Simulation summary

Within GGA-PBEsol, N_O (3-fold site) in M'-YTaO₄ (1 in 16) (remark: doubtful) is found to have a largest spin moment on one atom of 0.475 μB. a (100)-oriented SnGe surface (space group Pmma, orthorhombic) (10.8 Å film, hydrogen-capped) was studied in GGA-PBEsol, where its ionization energy equals 4.36 eV. Within RPBE, NaCuZn₂H₆ (space group Fm3̄m, cubic) is found to have a volume of 9.7 Å³/atom. Within PET-OMat-S (machine-learned potential), Y₄PN₃ (space group Pm3̄m, cubic) is found to have an elastic Debye temperature of 521.3 K. Within SevenNet-0 (machine-learned potential), CuSe (space group P6₃/mmc, hexagonal) is found to have a formation energy of -0.08 eV/atom. Experimentally, CuSe (α, P63/mmc) has a formation enthalpy of -39.5 kJ/mol (298.15 K, direct synthesis calorimetry). Within GGA-PBE, neutral Zn_Al in Ni₃Zn₂Al (space group P4/mmm, tetragonal) (24-atom cell) is found to have a mean outward shift of the defect site's first shell of neighbours of 0.013 Å and a largest shift of a host atom of 0.025 Å. Within PET-OMat-S (machine-learned potential), fcc La (space group Fm3̄m, cubic) is found to have a shear modulus (Hill average) of 11.04 GPa, a Young's modulus (Hill average) of 28.25 GPa, an elastic constant C11 of 30.43 GPa, an elastic constant C12 of 16.83 GPa, an elastic constant C44 of 15.27 GPa and a Poisson's ratio (Hill average) of 0.280. In experiments on it, the C11 is 34.5 GPa (fcc, single crystal, 298 K, metastable fcc phase), the C12 is 20.4 GPa (fcc, single crystal, 298 K, metastable fcc phase), the C44 is 18 GPa (fcc, single crystal, 298 K, metastable fcc phase) and the Poisson's ratio is 0.28 (fcc, polycrystal, derived from measured elastic moduli). In experiments on La (dhcp, P63/mmc), the shear modulus is 14.9 GPa. In experiments on La (hcp, P63/mmc), the Young's modulus is 38.4 GPa. A 2D slab of BN (space group Fmm2, orthorhombic) (2 layers) was studied in rev-vdW-DF2, where its cleavage energy equals 0.36 J/m2. The (001) surface of η-AuSn4 (space group Ccce) (9.8 Å film) was studied in GGA-PBEsol, where its mean distance to the nearest neighbour equals 2.775 Å, its distance between the film's outermost nuclei equals 8.716 Å and its shortest distance between two atoms equals 2.726 Å. Cs6OBr3Cl (space group R-3c) was studied in r²SCAN, where its mean electron effective mass equals 0.40 m_e. Within GGA-PBEsol, BaSrFe4P3Br3 (space group Amm2) is found to have a formation energy of -0.65 eV/atom. a (001)-oriented Sr₂CuO₃ surface (space group Immm, orthorhombic) (19.0 Å film) was studied in r²SCAN, where its work function equals 1.98 eV. Within HSE06@PBE, a 2D slab of Bi₄SeS₅ (space group Pm, monoclinic) (1 layer) (remark: doubtful) is found to have an ionization energy of 6.53 eV. Within GGA-PBE, Al_Si in wurtzite SiGe (space group P6₃mc, hexagonal) (1 in 18) (remark: doubtful: it includes the strain energy of another functional's geometry) is found to have a substitution energy of 0.30 eV. A neutral Al-on-Ga antisite (next to 1 Al and 3 Se) in a sheet of Al5Ga3Te4Se4 (32-atom cell) was studied in GGA-PBEsol, where its height between the outermost atoms equals 5.015 Å, its mean outward shift of the defect site's first shell of neighbours equals -0.006 Å and its largest shift of a host atom equals 0.070 Å. Within GGA-PBEsol, a (100)-oriented SnGeO₄ surface (space group Cmmm, orthorhombic) (12.9 Å film) is found to have a surface energy of 1.15 J/m2.